crystal  functional  spacing [Å]
Ir(001) on Y2O3(110) (bixbyite structure)  r2SCAN+rVV10  2.26
Co(0001) on TiO2(001) (anatase structure)  r2SCAN+rVV10  1.78
Sb(0001) on ThO2(110) (fluorite structure)  r2SCAN+rVV10  3.24
Au(111) on CaO(001) (rock salt structure)  r2SCAN+rVV10  2.79
Rh(001) on top of MgGa2O4(001) (spinel structure)  r2SCAN+rVV10  2.20
TiAl(101) on top of MgF2(100) (rutile structure)  r2SCAN+rVV10  1.97
Os(0001) on La-ended La2SiO5(010) (X1 oxyorthosilicate structure)  r2SCAN+rVV10  2.09
In(101) on top of NaTaO3(120) (orthorhombic perovskite structure)  r2SCAN+rVV10  2.32
Cu(001) on top of BaO-terminated BaSnO3(001) (cubic perovskite structure)  r2SCAN+rVV10  2.48
Nb(110) on top of NaF(001) (rock salt structure)  r2SCAN+rVV10  2.62
Au(001) on ZnF2(110) (rutile structure)  r2SCAN+rVV10  2.09
Co(0001) on top of AlF3(11−20) (rhombohedral trifluoride structure)  r2SCAN+rVV10  2.56
Pd(111) on top of YPO4(100) (zircon structure)  r2SCAN+rVV10  2.11
NiAl(110) on top of Ca-terminated CaTiO3(010) (orthorhombic perovskite structure)  r2SCAN+rVV10  2.44
Cr(110) on top of CaO(001) (rock salt structure)  r2SCAN+rVV10  2.59
Pt3Sn(111) on AlPO4(10−12) (berlinite structure)  r2SCAN+rVV10  2.26
CuPd(110) on top of HfO2(−111) (baddeleyite structure)  r2SCAN+rVV10  1.56
Ca(111) on KCl(001) (rock salt structure)  r2SCAN+rVV10  3.36
Ta(110) on top of NaCl(001) (rock salt structure)  r2SCAN+rVV10  2.96
CuZn(110) on top of Ca-terminated CaZrO3(010) (orthorhombic perovskite structure)  r2SCAN+rVV10  2.58
Co(0001) on top of SiO2(001) (α-cristobalite structure)  r2SCAN+rVV10  1.55
CuZn(110) on BeAl2O4(100) (olivine structure)  r2SCAN+rVV10  1.84
Mo(110) on top of LiF(110) (rock salt structure)  r2SCAN+rVV10  2.39
Ir(001) on SiO2(100) (rutile structure)  r2SCAN+rVV10  3.05
Au(001) on top of SrHfO3(001) (orthorhombic perovskite structure)  r2SCAN+rVV10  2.24
Bi(0001) on ZrO2-ended BaZrO3(001) (cubic perovskite structure)  r2SCAN+rVV10  3.15
Bi(0001) on top of SrO(001) (rock salt structure)  r2SCAN+rVV10  3.16
In(101) on top of NaF(001) (rock salt structure)  r2SCAN+rVV10  2.95
TiN(001) on Hf-ended SrHfO3(101) (orthorhombic perovskite structure)  r2SCAN+rVV10  2.11
TiN(001) on top of SiO2(100) (rutile structure)  r2SCAN+rVV10  2.76
Bi(0001) on top of YVO4(110) (zircon structure)  r2SCAN+rVV10  2.73
Re(0001) on top of ZrO2(001) (baddeleyite structure)  r2SCAN+rVV10  1.40